Q: What does r2SCAN give for Al5InP2As4 (P3m1)?
A: The mean electron effective mass is 0.33 m_e.